Simulation summary

At the r2SCAN meta-GGA level, Mn$_{2}$Fe$_{7}$ in No. 162 (remark: not the ground state; doubtful: the cells may be in different spin or electronic states, so their differences needn't come from the stated change) shows a cell volume per atom of 10.0 Å³ per atom.

At the rSCAN level, TiRuPdGa in No. 119 shows a cell volume per atom of 14.3 Å³ per atom.

According to DFT-LDA, RbNa$_{2}$H$_{3}$ in No. 71 (ε_[001] = +1.5%, uniaxial) (remark: without LO-TO splitting) has a top zone-centre optical mode of 906 1/cm.

At the DFT (PBEsol) level, In$_{2}$Al$_{5}$As$_{4}$Sb$_{3}$ in No. 160 shows a c$_{44}$ of 25.41 GPa, a polycrystalline Poisson's ratio ν (Hill average) of 0.285, a hardness (Vickers, empirical estimate) of 4.351 GPa, a polycrystalline longitudinal sound velocity of 4.596 km s⁻¹, a transverse wave speed c$_{T}$ in a polycrystalline solid of 2.521 km s⁻¹ and a Debye temperature Θ$_{D}$ from the average sound velocity of 279.1 K.